Calculated properties

## La3CrAlS7 in P63, neutral S vacancy (site 2 of 3), 24-atom cell
HSE06 hybrid DFT results
calculated HOMO-LUMO gap: 0.759 eV
net μ_spin per cell: 8 Bohr magnetons
maximum local spin moment: 3.930 Bohr magnetons

## SnGe12Si3 in P3m1, Al substituting for Si (site 2 of 3), 1 in 9
DFT-LDA results
calculated HOMO-LUMO gap: 0.000 eV

## Ge7C in Imm2, neutral Cu interstitial, 32-atom cell
r2SCAN meta-GGA results
calculated HOMO-LUMO gap: 0.000 eV

## InSiTe₃ in P3̄1m, #162, aluminum atom occupying a tellurium lattice site, 1 in 18
HSE06 hybrid DFT results
calculated HOMO-LUMO gap: 0.000 eV

## orthorhombic BeSiN₂ in Pna2₁, #33, chlorine atom occupying a nitrogen lattice site (site 1 of 2), 6.25% Cl
DD-r²SCANH results
calculated HOMO-LUMO gap: 3.606 eV

## Na₇PbLi₈S₈ in Cm, #8, middle pair
PBEsol0 results
calculated HOMO-LUMO gap: 2.228 eV

## ordered InP₀.₇₅Sb₀.₂₅ in Amm2, #38, tellurium atom occupying an antimony lattice site, 1 in 4
SCAN+rVV10 results
calculated HOMO-LUMO gap: 0.000 eV

## rock-salt SnSe in Fm3̄m, #225, zinc atom occupying a tin lattice site, 1 in 16
HSE06 hybrid DFT results
calculated HOMO-LUMO gap: 0.116 eV

## tetragonal InTe, bismuth atom occupying an indium lattice site (4-fold site), 1 in 16
DFT-LDA results
calculated HOMO-LUMO gap: 0.000 eV

## MnWO₄ in Cmcm, #63, neutral oxygen interstitial, 36-atom cell
r²SCAN+rVV10 results
remark: not the ground state
calculated HOMO-LUMO gap: 0.506 eV

## Pb6Se5Te in C2/m, neutral Se-on-Pb antisite (site 1 of 2), 36-atom cell
rVV10 results
calculated HOMO-LUMO gap: 0.000 eV

## Ga₇AlAs₂Sb₆ in Cm, #8, neutral gallium vacancy (site 4 of 5), 32-atom cell
vdW-DF results
remark: doubtful: the result may owe much to the strain of another method's geometry
calculated HOMO-LUMO gap: 0.000 eV

## ThRu₄P₁₂ in Im3̄, #204
HSE12s results
calculated HOMO-LUMO gap: 0.176 eV

## In₇GaP₂As₆ in Pmm2, #25
GGA-PBEsol results
calculated HOMO-LUMO gap: 0.000 eV

## WMo₃S₂Te₆ in Imm2, #44, neutral tungsten interstitial, 24-atom cell
rVV10 results
calculated HOMO-LUMO gap: 0.000 eV

## CdZn₂O₃ in Pm, #6, nitrogen atom occupying an oxygen lattice site (site 4 of 6), 8.33% N
GGA-PBEsol results
calculated HOMO-LUMO gap: 0.000 eV

## In₆GaPAs₆ in Cm, #8, tin atom occupying an arsenic lattice site (site 2 of 6), 1 in 18
DFT-LDA results
calculated HOMO-LUMO gap: 0.000 eV

## SnGe₁₁ in C2, #5, indium atom occupying a germanium lattice site (site 4 of 6), 1 in 22
HSE06 hybrid DFT results
calculated HOMO-LUMO gap: 0.000 eV

## ordered Sn₀.₁₂₅Ge₀.₇₅Si₀.₁₂₅ in I4̄, #82
rev-vdW-DF2 results
calculated HOMO-LUMO gap: 0.000 eV

## YScAl₂N₄ in R3m, #160, zirconium atom occupying an yttrium lattice site, 1 in 4
GGA-PBEsol results
calculated HOMO-LUMO gap: 0.000 eV

## CaScCuS₂Te in Cmcm, #63, bismuth atom occupying a tellurium lattice site, 1 in 6
HSE06 hybrid DFT results
calculated HOMO-LUMO gap: 0.000 eV

## 2H-WS₂, barium atom occupying a tungsten lattice site, 1 in 8
rVV10 results
remark: doubtful: the moment doesn't fit the electron count, so bands are partly filled on this k-mesh
calculated HOMO-LUMO gap: 0.000 eV

## Sn₃Si₅C₂Ge₆ in P1, #1, neutral silicon vacancy (site 1 of 5), 32-atom cell
LAK results
calculated HOMO-LUMO gap: 0.000 eV

## cubic perovskite BaSnO₃, cerium atom occupying a barium lattice site, 1 in 8
HSE06 hybrid DFT results
calculated HOMO-LUMO gap: 0.000 eV

## α-As2Te3 in C2/m, V substituting for Te (site 1 of 3), 16.7% V
rVV10+SOC results
remark: doubtful: the moment doesn't fit the electron count, so bands are partly filled on this k-mesh
calculated HOMO-LUMO gap: 0.000 eV

## AgNCO in P2₁/m, #11, antimony atom occupying an oxygen lattice site, 1 in 8
RS-DDH results
calculated HOMO-LUMO gap: 1.900 eV
net μ_spin per cell: 1 Bohr magnetons

## wurtzite InAs, germanium atom occupying an indium lattice site, 1 in 18
r²SCAN+rVV10 results
calculated HOMO-LUMO gap: 0.000 eV

## RbAuTe in P63/mmc, Sb substituting for Te, 1 in 8
r2SCAN meta-GGA results
calculated HOMO-LUMO gap: 0.000 eV

## kesterite-type Cu₂ZnGeTe₄, iron atom occupying a germanium lattice site, 1 in 4
HISS results
remark: doubtful: the run may have ended in a false, metastable or unconverged electronic or spin state
calculated HOMO-LUMO gap: 0.000 eV

## HfMoSb₄ in Cm, #8, bismuth atom occupying an antimony lattice site (next to 3 Hf and 2 Mo), 1 in 32
HSE06 hybrid DFT results
calculated HOMO-LUMO gap: 0.055 eV

## MgB₄ in Pnma, #62, tin atom occupying a boron lattice site (5-fold site), 1 in 32
GGA-PBEsol results
calculated HOMO-LUMO gap: 0.000 eV

## In₃Ga₂AlP₆ in Pm, #6, neutral phosphorus vacancy (site 1 of 6), 24-atom cell
HSE06 hybrid DFT results
calculated HOMO-LUMO gap: 0.000 eV